Simulation summary

compound, space group, theory, result
RuV₂Te₆, "C2/c, No. 15", r2SCAN+rVV10, average net Bader charge per Ru atom -0.13 e; average net Bader charge per V atom 1.10 e; average net Bader charge per Te atom -0.35 e
SrNiAs, "P6̄m2, No. 187", DFT-r2SCAN, average net Bader charge per Sr atom 1.39 e; average net Bader charge per Ni atom -0.32 e; average net Bader charge per As atom -1.07 e